{"compound": "monoclinic HfO2(-111), initially bare, with 6.9 HBr per nm² added", "system": "recoil ejection of HBr from the surface, kick along the outward normal to the group HBr as a whole, which has no covalent bonds to the surface and whose Br is outermost, 1.31 nm² cell at 0 K", "method": "r2SCAN molecular dynamics", "remark": "not checked against measurements", "outward kinetic energy left to the HBr once it has escaped (estimated after a recoil of 0.3131 eV) [eV]": 0.01, "outward kinetic energy left to the HBr once it has escaped (estimated after a recoil of 0.4866 eV) [eV]": 0.18, "outward kinetic energy left to the HBr once it has escaped (estimated after a recoil of 0.811 eV) [eV]": 0.50}